First-principles data

Crystal & Space group & Case & Method & Remark & Isotropic ²⁹Si hyperfine coupling a [MHz] & Axial ²⁹Si hyperfine coupling b (A∥ = a + 2b) [MHz] \\
\hline
4H-SiC & - & N(i), 4H polytype, charge 0, spin 1/2, about Cs symmetry, nucleus: Si with 1 N at 1.71 Å and 3 C at 1.84 to 1.91 Å, 2.52 Å from the atom with the most spin, mean of 2 alike & PBEsol on HSE06 geometries & the isotropic part lacks core polarization & -78.4 & -4.28 \\
Si-I & - & (Ge(Si)–Co(i)) defect complex, charge +1, spin 1, about C2v symmetry, nucleus: Si with 4 Si at 2.36 to 2.39 Å and 1 Co at 2.75 Å, 2.75 Å from the atom with the most spin, mean of 4 alike & PBEsol on HSE06 geometries & the isotropic part lacks core polarization & -6.91 & -1.88 \\
beta-Si3N4 & P63/m & N(i), charge +2, spin 1/2, about Cs symmetry, nucleus: Si with 4 N at 1.67 to 1.74 Å, 1.74 Å from the atom with the most spin & PBEsol on HSE06 geometries & the isotropic part lacks core polarization & 2.44 & -0.90 \\
sinoite (Si2N2O) & - & (O(N)–H(i)) defect complex, charge -1, spin 1/2, about C1 symmetry, nucleus: Si with 1 H at 1.47 Å, 1 O at 1.66 Å, 2 N at 1.80 to 1.81 Å and 1 Si at 2.48 Å, 2.48 Å from the atom with the most spin & PBEsol on HSE06 geometries & this charge is never the stable one; the isotropic part lacks core polarization & -10.5 & -15.1 \\
2H-AlN & - & Si(N), charge 0, spin 1/2, about C1 symmetry, nucleus: Si with 4 Al at 2.22 to 2.27 Å, part of the defect and with the most spin & DD-PBE0 on HSE06 geometries & the isotropic part lacks core polarization & 3.21 & -71.8 \\
alpha-quartz SiO2 & P3221 & Al(Si), charge +1, spin 1, about C2 symmetry, nucleus: Si with 4 O at 1.60 to 1.61 Å, 3.73 Å from the atom with the most spin, mean of 2 alike & DD-PBE0 on HSE06 geometries & HSE06, which gave the structure, may spread the hole too far; the isotropic part lacks core polarization & 1.01 & -0.23 \\